r²SCAN+rVV10 gives SnO in Pmn21, orthorhombic (for T = 300 K) a median velocity of phonons carrying heat along the best-conducting direction of 2.4 km/s and a κ-weighted median phonon lifetime for transport along the most conductive direction of 42 ps.
r²SCAN+rVV10 gives AuAlTe in C2/m (at 300 K) a median group velocity of heat-carrying phonons along the direction of lowest thermal conductivity of 0.84 km/s and a median phonon lifetime (heat-carrying modes, minimum-κ direction) of 27 ps.
r²SCAN+rVV10 predicts that AgBiO2 in P21/m, monoclinic (for T = 300 K) has a median velocity of phonons carrying heat along the best-conducting direction of 1.6 km/s and a κ-weighted median phonon lifetime for transport along the most conductive direction of 16 ps.
r²SCAN+rVV10 predicts that Sc2GeBr2 in R-3m, rhombohedral (for T = 300 K) has a median velocity of phonons carrying heat along the best-conducting direction of 1.9 km/s and a κ-weighted median phonon lifetime for transport along the most conductive direction of 14 ps.
r²SCAN gives CaPd(BO3)2 in R-3, rhombohedral (for T = 600 K) a median group velocity of heat-carrying phonons along the direction of lowest thermal conductivity of 2.5 km/s and a median phonon lifetime (heat-carrying modes, minimum-κ direction) of 7.6 ps.
r²SCAN+rVV10 gives Mg3BiSb in P21/m, monoclinic (for T = 300 K) a median group velocity of heat-carrying phonons along the direction of lowest thermal conductivity of 1.1 km/s and a median phonon lifetime (heat-carrying modes, minimum-κ direction) of 44 ps.
r²SCAN gives Ba2Ca2Cu3HgO8 in P4/mmm (at 600 K) a median velocity of phonons carrying heat along the best-conducting direction of 2.1 km/s and a κ-weighted median phonon lifetime for transport along the most conductive direction of 0.98 ps.
r²SCAN gives NaLiNb2O4 in P-3m1, trigonal (for T = 600 K) a median group velocity of heat-carrying phonons along the direction of lowest thermal conductivity of 3.3 km/s and a median phonon lifetime (heat-carrying modes, minimum-κ direction) of 6.2 ps.
r²SCAN+rVV10 predicts that GdOBr in P4/nmm, tetragonal (for T = 300 K) has a median velocity of phonons carrying heat along the best-conducting direction of 2.0 km/s and a κ-weighted median phonon lifetime for transport along the most conductive direction of 8.6 ps.
r²SCAN gives MnInHfS3 in Cmcm (at 300 K) a median group velocity of heat-carrying phonons along the direction of lowest thermal conductivity of 1.2 km/s and a median phonon lifetime (heat-carrying modes, minimum-κ direction) of 22 ps.
r²SCAN+rVV10 predicts that CrAsS3 in Pnma, orthorhombic (for T = 600 K) has a median group velocity of heat-carrying phonons along the direction of lowest thermal conductivity of 1.7 km/s and a median phonon lifetime (heat-carrying modes, minimum-κ direction) of 13 ps.
r²SCAN+rVV10 gives demicheleite-(Cl) (BiSCl) (for T = 300 K) a median velocity of phonons carrying heat along the best-conducting direction of 1.4 km/s and a κ-weighted median phonon lifetime for transport along the most conductive direction of 7.8 ps.